Within r2SCAN, the (11-20) Nb2VCo3 surface (P63/mmc) is found to have a work function Φ of 4.41 eV.
the (10-14) V3Mn3Si2 surface (R32) was studied in r2SCAN, where its work function Φ equals 4.01 eV.
Within r2SCAN, the (110) surface of Er3TlS (Pnma) is found to have a work function Φ of 3.19 eV.
Within r2SCAN, the (021) ScPtZn surface (Cmcm) is found to have a work function Φ of 3.37 eV.
The (110) surface of Hf2N (P42/mnm) was studied in r2SCAN, where its work function Φ equals 3.57 eV.
the (103) Au5CdAl2 surface (Immm) was studied in r2SCAN, where its work function Φ equals 4.43 eV.
Within r2SCAN, the (211) surface of DyCu4Zn2 (I4/mmm) is found to have a work function Φ of 4.03 eV.
the (103) SrAu2Al2 surface (P4/nmm) was studied in r2SCAN, where its work function Φ equals 3.60 eV.